Crystal	Case	Theory	Remark	log10 of the molecular desorption rate constant in s⁻¹ at 250 °C	log10 of the molecular desorption rate constant in s⁻¹ at 400 °C
amorphous SiO2 with 4.1 OH per nm²	MoO2Cl2 adsorbed on a full inhibitor layer of ethanol (bound by EtOH + OH* → C2H5O* + H2O; 3.4 per nm²), 1.45 nm² cell	transition-state theory on ωB97M-V//r²SCAN+rVV10	not checked against measurements; one patch of a glass that a learned potential made; the slab has a lower form; with estimated vibrations	11.8	12.8